First-principles data

HSE06 on r2SCAN geometries gives an O atom (bonded to 2 Ga and 1 Zn; to 3 Ga and 1 Zn without the defect; 2.84 Å from the defect) at interstitial H (charge -1; as a hydroxyl; nearest metals Ga at 2.5 Å, Zn at 2.6 Å, Zn at 2.7 Å, Ga at 2.7 Å and Ga at 3.6 Å) in amorphous Ga-Zn oxide (Ga:Zn = 1:1) (remark: such values missed their lab check; a learned potential made the glass; metals trap two of the electrons; includes a lasting rearrangement of the glass) a ¹⁷O C_Q of 5.10 MHz.
r2SCAN gives an In atom (bonded to 5 O; to 6 O without the defect; 2.22 Å from the defect) at an O vacancy (charge +2; the missing O was bonded to 2 In and 2 Zn; nearest metals In at 2.1 Å, In at 2.2 Å, Zn at 2.4 Å, Zn at 2.7 Å and Zn at 3.3 Å) in amorphous In-Zn mixed oxide with a molar In-to-Zn ratio of 1:1 (remark: such values missed their lab check, which had only other elements; a learned potential made the glass) a ¹¹⁵In NMR quadrupolar coupling parameter C_Q of 211 MHz and a quadrupolar asymmetry of 0.70.
r2SCAN+rVV10 predicts that the band of the symmetric C-H stretch of CH3 bonded to Pt (one mode per cell) at the reacting site after the step Pt(MeCp)Me3 → Pt(MeCp)Me2* + Me* on uncovered (110) face of molybdenum (in-plane cell area of 1.1 nm²) (remark: other bonds also changed, which the equation doesn't show; the product may have lower forms) has a mean length of the bonds involved in the stretch of 1.095 angstrom and a Cartesian interatomic force constant along the bond of 29.9 eV/Å².
PBE0-D3(BJ)/SMD//B3LYP-D4 predicts that the Si–N scission of a water-solvated silicon nitride cluster (Si(NH<sub>2</sub>)(OH)<sub>2</sub>-NHSiH<sub>3</sub>) by H<sub>3</sub>PO<sub>4</sub> in combination with the H<sub>3</sub>O⁺ cation (with 3 extra water molecules treated explicitly, 1 mol L⁻¹ preassembled etchant, via an associative pathway) (remark: this method missed its lab check) has a free energy of the product complex with respect to the isolated reactants at 25 °C of -70.0 kJ mol⁻¹.
RPBE on r2SCAN geometries predicts that Au on C's site in W2C (space group P-31m) (the lowest of the inequivalent sites, rich limits set by the pure elements or spontaneous vacancies, ignoring other compounds) (remark: not checked against measurements) has a solution energy of Au under W-rich conditions, relative to bulk Au of 5.89 eV and a solution energy of Au under C-rich conditions, relative to bulk Au of 5.99 eV.
ωB97M-V//ωB97X-D3(BJ) predicts that gaseous Sc(SMe)3 (name: tris(methanethiolato)scandium) has a cation relaxation energy (E<sub>rearranged</sub> − E<sub>neutral</sub> geometry) of -0.77 eV and an energy of the optimised anion relative to the vertically formed anion of -0.36 eV.
harmonic transition-state theory on r2SCAN+rVV10//rev-vdW-DF2 predicts that the reaction Mo(N(CH3)2)4* → Mo(CH3NCH2)(N(CH3)2)3* + H* on Si-terminated tetragonal MoSi2(112) precovered with 4.8 H per nm² (1.65 nm² cell) (remark: the same calculation in rev-vdW-DF2 missed its lab check on clean surfaces' barriers; the surface itself rearranges; may be too fast, as any rise to the separated fragments isn't counted) has a log10(k<sub>1</sub>/s⁻¹), forward step, T = 200 °C of 5.1, a log10(k<sub>1</sub>/s⁻¹), forward step, T = 300 °C of 6.6 and a log10(k<sub>1</sub>/s⁻¹), forward step, T = 400 °C of 7.6.
DD-r2SCAN predicts that Hf on La's site next to interstitial H in hexagonal La2O3 (space group P-3m1) (in its lowest form at each charge) (remark: not checked against measurements) has a (2+/0) transition level above the valence band of 3.78 eV, a rate of change with pressure of E<sub>T</sub> − E<sub>V</sub> for the (+2/0) level of -7 meV/GPa and a pressure dependence of the (+2/0) level depth below E<sub>C</sub>, d(E<sub>C</sub> − E<sub>T</sub>)/dP of 10 meV/GPa.
RPBE//r2SCAN+rVV10 gives the reaction O-SnMe3* + H2O → O-SnMe2(OH)* + CH4 (co-reactant's ligand exchange; following O-H* + SnMe4 → O-SnMe3* + CH4; the grafted Sn is bonded to one O of the surface) on hydroxylated (0001) surface of wurtzite-type ZnO, bearing 5.6 bridging OH groups per square nanometre (A = 1.08 nm² per surface cell) (remark: not checked against measurements; the polar slab has an unscreened field) an E<sub>ads</sub> before reaction (negative = bound) of -0.77 eV, a reaction energy from separated reactants to separated products of -1.25 eV, a reaction energy at the most stable site found, from separated reactants to separated products of -1.28 eV, a product-complex energy relative to the separated reactants (products adsorbed, not yet desorbed) of -1.15 eV and an energy needed to release the adsorbed product into the gas phase of -0.09 eV.
r2SCAN+rVV10 gives polar orthorhombic (Pca21) HfO2 with Mg on 6.25% of the cation sites and compensating vacancies on 3.12% of the O sites ((111) film at 0% biaxial strain, one quasi-random Hf30Mg2O62 cell) a mean polar displacement of the anions from their fluorite sites of 0.249 angstrom.
transition-state theory with Eckart tunneling on ωB97M-V//ωB97X-D3(BJ) predicts that the gas-phase protolysis Co(EtCp)2 + HI → Co(EtCp)I + EtCpH (EtCpH: 1-ethylcyclopentadiene) (remark: this method missed its lab check on rates; needs a change of spin, so may be far slower) has a log10 k at 100 °C (quartet path, high-pressure limit, k in cm³ molecule⁻¹ s⁻¹) of -22.2, a log10 k at 200 °C (quartet path, high-pressure limit, k in cm³ molecule⁻¹ s⁻¹) of -20.3, a log10 k at 300 °C (quartet path, high-pressure limit, k in cm³ molecule⁻¹ s⁻¹) of -19.1 and a log10 k at 400 °C (quartet path, high-pressure limit, k in cm³ molecule⁻¹ s⁻¹) of -18.2.
r2SCAN gives Hf-site Si complexed with a native O interstitial in polar orthorhombic HfO<sub>2</sub> (space group No. 29) (charge +2, at a 3-fold site of O, C1 symmetry, local vibrational mode: the 3rd highest of 4) (remark: its lab check passed, but had no case like this) a harmonic vibrational frequency shift on substituting ³⁰Si for the defect's ²⁸Si of -5.9 cm^-1 and a Δω<sub>harm</sub> (¹⁶O → ¹⁸O at both defect O atoms) of -3.8 cm^-1.
HISS gives Pt in an interstitial position in AsGa (total magnetic moment 1 μB for q = +1 and 0 μB for q = 0) (remark: such barriers missed their lab check, and real ones can be far lower) a classical e⁻ capture barrier (CCD curve crossing, q<sub>initial</sub> = +1) of 2.38 eV, a Marcus barrier for conduction-band electron capture by the +1 charge state of 0.88 eV and a Marcus activation energy for hole capture by the defect in charge state 0 of 0.00 eV.
rev-vdW-DF2 predicts that the surface reaction HCOOH_ads → HCOO_ads + H_ads on Ir(111) with 3.9 × 10¹⁴ cm⁻² of preadsorbed CO (in-plane cell area 1.03 nm²) has an O-H bond length in the transition state (breaking bond) of 1.49 angstrom, a magnitude of the imaginary frequency at the transition state in the rigid-slab approximation of 437 cm^-1, a q<sub>Bader</sub>(ads) at the TS of -0.29 e and a change in forward activation energy on including zero-point energy of -0.18 eV.
rev-vdW-DF2 predicts that an ordered monolayer of the sulfonic acid C12H26O3S (R-SO3H → RSO3* + H*, R = dodecyl, H* on a surface anion) on bare MgO(100) (3.79 molecules per nm², 1 per cell) has a count of tail torsion angles in the gauche state of 0 per cell, a mean number of surface anchoring bonds of 2 per molecule and an average length of the bonds between the molecule's oxygen and surface magnesium of 2.08 angstrom.
LAK on r2SCAN geometries gives an O atom (bonded to 3 Ga; 2.76 Å from the defect) at an O vacancy with one H 2.3 Å away (charge -1; as H on metal; the missing O was bonded to 1 In and 2 Ga; the metals nearest to the vacant site are Ga at 1.5 Å, Zn at 1.6 Å, Zn at 2.3 Å, Ga at 2.5 Å and Ga at 3.0 Å) in amorphous InGaZnO<sub>4</sub> (remark: such values missed their lab check; a learned potential made the glass; metals trap two of the electrons, and in HSE06 such forms are almost never as stable as charge +1) a ¹⁷O C_Q of 4.70 MHz.
CCSD(T) with a fixed core hole on r2SCAN+rVV10 geometries gives a C atom (bonded to H and 2 C; one of 2 alike) of gaseous thiophene (isolated-molecule calculation) a C 1s BE shift from C with 4 bonded H neighbors in CH<sub>4</sub> vapor of -0.39 eV.
LAK ΔSCF on r2SCAN geometries predicts that an In atom (neighbours O at 2.07, 2.12, 2.16, 2.27, 2.27 and 2.30 Å; nearest metal In at 3.09 Å; 2.69 Å from the defect) at interstitial H (charge +1; as a hydroxyl; nearest metals In at 2.4 Å, In at 2.4 Å, In at 2.5 Å, In at 2.7 Å and In at 3.5 Å) in amorphous In<sub>2</sub>O<sub>3</sub> (remark: not checked against measurements; a learned potential made the glass; the structure isn't a minimum in HSE06; without the cell's charged background, about 0.2 eV higher per unit of positive charge) has an In 3d core-level shift (CLS) from the mean In binding energy in the pristine film of 0.17 eV.
r2SCAN on r2SCAN+rVV10 geometries predicts that an O atom (in CO2; bonded to C, and to 3 Ti of the surface) of reacted CO2 (turned into CHNO2 (with NH from the slab, on Ti)) on NH/TiN(111) (1 ML, bulk-continuation N sites) (adsorption density 1.08 nm⁻²) (remark: an idealized termination; other products may be lower) has an O Bader charge (ground state) of -1.23 e, a Bader charge on core-ionised O, counting the hole's positive charge of -0.77 e and a Bader electrons gained by the adsorbate upon core-hole creation (overestimates the charge transfer) of 0.51.
r2SCAN+rVV10//rev-vdW-DF2 gives Zn(C2H5)2 adsorbed on Ru(0001) precovered with 9.8 O per nm² (1.02 nm² cell) (remark: the same calculation in rev-vdW-DF2 missed its lab check on clean surfaces; it may split as it lands) a chemisorption or physisorption energy (negative if bound) of -1.54 eV.
rev-vdW-DF2 predicts that an ordered monolayer of the alcohol C4H10O (R-OH → RO* + ½ H2, R = butyl) on clean Ni(111) single-crystal surface (5.5 molecules/nm², 2 per cell) has a count of tail torsion angles in the gauche state of 0 per cell, a mean number of surface anchoring bonds of 3 per molecule and an average length of the bonds between the molecule's oxygen and surface nickel of 1.98 angstrom.
HSE06 predicts that an O vacancy near the interface of Hf0.5Zr0.5O2/SiO2 on Si(001) (1.7 Å into the amorphous Hf0.5Zr0.5O2 from interface 2, the first interface of SiO2 with Hf0.5Zr0.5O2, at a site bonded to 3 Hf) (remark: one site in one model; a metastable level; this method missed its lab check) has a thermodynamic charge-state transition energy (+1/0) from the top of the silicon valence band of 0.64 eV, a thermodynamic transition level (+1/0), energy below the conduction band minimum of Si of 0.48 eV, a +1/0 CTL referenced to the VBM of amorphous SiO<sub>2</sub> of 4.12 eV, a depth of the (+1/0) defect level below the conduction band edge of amorphous SiO<sub>2</sub> of 3.36 eV, a +1/0 CTL referenced to the VBM of amorphous Hf<sub>0.5</sub>Zr<sub>0.5</sub>O<sub>2</sub> of 3.77 eV and a depth of the (+1/0) defect level below the conduction band edge of amorphous Hf<sub>0.5</sub>Zr<sub>0.5</sub>O<sub>2</sub> of 1.54 eV.
r2SCAN gives Hf diffusion by exchange with a vacancy in NNb<sub>2</sub> (space group No. 162) (substitutional on the Nb site, paired with a Nb vacancy, chemical potentials limited by the elemental phases or spontaneous vacancy formation, competing compounds neglected) (remark: this method missed its lab check; diffusion in real samples may be far faster) an activation energy for diffusion including vacancy formation in the niobium-rich limit of 6.06 eV and an activation energy for diffusion including vacancy formation in the nitrogen-rich limit of 4.48 eV.
r2SCAN+rVV10 on rev-vdW-DF2 geometries gives an ordered monolayer of the thiol C11H25NS (R-SH → RS* + ½ H2, R = 11-aminoundecyl) on clean Cu(100) single-crystal surface (3.94 molecules/nm², 1 per cell) (remark: not checked against measurements; without the metal adatoms that real thiolates bind) a per-molecule reaction energy ΔE<sub>r</sub> (from the uncoated surface and gaseous reactant, ΔE<sub>r</sub> < 0 favorable) of -2.72 eV.